Calculated properties

AlIr2B2 [I4/mmm]; r2SCAN; calculated energy band gap 0.00 eV